Within r²SCAN, a neutral Ca-on-Ir antisite in CaIrCoSi2 in I-4m2 (25-atom cell, from the pure elements) is found to have a defect formation energy of 4.98 eV.

Within HSE06, a neutral Sb antisite on the As site (SbAs) in In2Al2AsSb3 in P1 (32-atom cell) is found to have a calculated width of the largest electronic gap close to EF of 0.962 eV and a calculated ε(lowest unoccupied) − ε(highest occupied) of 0.962 eV.

An Al-on-Pt substitution (AlPt) (next to 3 Pt and 3 Te) in Pt2Te3 in C2/m (1 in 12) was studied in optB88-vdW, where its DOS near EF (about ±0.4 eV) equals 0.352 states/eV per atom.

Be3ZnO4 in I-42m was studied in HISS, where its calculated band gap equals 7.51 eV.

Hf2TiSnTe5S3 in Pm was studied in rev-vdW-DF2, where its cell volume per atom equals 27.2 Å³/atom.

The (110) facet of WTiO4 in I4_1md (9.5 Å film) was studied in HSE06 (remark: doubtful: it includes the strain energy of another functional's geometry), where its E_surf equals 0.68 J m⁻².

A neutral N vacancy (VN) (site 2 of 3) in ScAl5N6 in P-4m2 (48-atom cell, from the pure elements) was studied in PET-OMat-S+D3(BJ) (machine-learned potential), where its defect formation energy equals 4.37 eV.

A neutral Ca interstitial in CaPt3B in P-31m (30-atom cell) was studied in HSE06, where its DOS near EF (about ±0.4 eV) equals 0.260 states/eV per atom.

Within r²SCAN, the (001) surface of NpS2 in P4/nmm (7.5 Å film) is found to have an E_surf of 0.54 J m⁻².

BaNbP2O8 in C2/m was studied in PBEsol+DMFT, where its largest screened d-shell local moment in the paramagnetic phase equals 0.936 μB and its maximum equal-time d-shell moment equals 1.487 μB.

The (001) facet of K2VBr6 in C2/m (11.8 Å film) was studied in r²SCAN, where its E_surf equals 0.08 J m⁻².

A neutral In vacancy (VIn) (site 4 of 4) in ordered In0.8Ga0.2As in Cm (30-atom cell, from the pure elements) was studied in HSE06 (remark: doubtful: it includes the strain energy of another functional's geometry), where its defect formation energy equals 4.36 eV.

Within PBEsol, Fe substituting for V (4-fold site) in V3C2 in Cmcm (1 in 18) is found to have a substitution energy E_sub of 1.26 eV.

A neutral H interstitial defect (H_i) in potassium dichloroiodate in R-3m (28-atom cell) was studied in PBEsol, where its net spin magnetic moment per cell equals 1 μB and its highest spin moment of any atom equals 0.243 μB.

Within r²SCAN, PbGe2F6 in C2/m is found to have a CBM effective mass of 0.79 m_0.

Nb20LiGa15 in Amm2 was studied in PBEsol, where its DOS near EF (about ±0.4 eV) equals 0.536 states/eV per atom.

Y2NBi in P4/nmm was studied in PBEsol (remark: without LO-TO splitting), where its highest Γ-point phonon frequency equals 504 cm-1.

Within PBEsol, a neutral N interstitial defect (N_i) in NbWGeSi3 in P4mm (24-atom cell) is found to have a DOS near EF (about ±0.4 eV) of 0.334 states/eV per atom.

Within HSE12s, a neutral Al-on-Ni antisite (site 2 of 4) in Ni7Al3 in C2/m (30-atom cell) is found to have a DOS near EF (about ±0.4 eV) of 0.346 states/eV per atom.

The (100) facet of Rh4InSn6 in I-42m (10.3 Å film) was studied in PBEsol, where its calculated band gap equals 0.00 eV.

Within r2SCAN+D4, an ultrathin sheet of Ga6Te4SeS (remark: doubtful) is found to have a CBM depth below vacuum of 3.64 eV.

Lu substituting for Sc in Sc2Si3 in Fdd2 (1 in 12) was studied in r²SCAN, where its lattice parameter along the a axis equals 9.049 Å, its unit cell dimension b equals 13.76 Å, its cell length c equals 5.342 Å, its average of the 9 shortest interatomic distances from the doping site equals 2.892 Å and its per-atom volume change ΔV/V0 equals 0.713 %.

Within PBEsol, Mn5FePt2Ni8 in P-1 is found to have a calculated density of 10.56 g/cm^3, an average nearest-neighbor distance of 2.479 Å, a lattice parameter along the a axis of 4.375 Å, a unit cell dimension b of 6.742 Å, a cell length c of 6.758 Å and a mean bond length at the Fe site for 12-fold coordination of 2.520 Å.

The (10-10) facet of La3Pd2NiSn3 in P-62m (6.6 Å film) was studied in HSE06 (remark: doubtful: it includes the strain energy of another functional's geometry), where its E_surf equals 1.12 J m⁻².